| Compound | System | Method | Remark | Result |
|---|---|---|---|---|
| W(110) (clean surface) | O atom (bonded to 3 W of the surface; one of 4 alike) of reacted RuO4 (split into Ru (on W) and 4 × O (on W)), coverage 0.88 per nm² | r2SCAN ΔSCF on r2SCAN+rVV10 geometries | its lab check passed, but had no case like this; other products may be lower | O 1s binding energy (referenced to the Fermi level, calibrated to one measured line) 530.42 eV |
| hydroxylated α-Al2O3(0001), with 15.3 bridging OH per nm² | surface O atom (bonded to 2 Al, and to Al of the adsorbate; accepting an H bond from O; level with the adsorbate-free surface's top heavy atom; one of 2 alike) beside the adsorbed product of the step O-H* + O-AlMe(OiPr)* → (O)2Al(OiPr)* + CH4 (earlier: AlMe2(OiPr) monomer binds at O-H and loses Me as CH4), coverage 0.73 per nm² | r2SCAN ΔSCF on r2SCAN+rVV10 geometries | its lab check passed, but had no case like this; the product may have lower forms | BE(O 1s) relative to E_vac of the surface prior to adsorption (single-line experimental calibration) 533.98 eV; EB(O 1s) − EB(substrate O 1s) -0.26 eV; initial-state contribution to the O 1s core-level shift relative to the substrate peak -0.60 eV; final-state contribution to the O 1s core-level shift relative to the substrate peak 0.34 eV |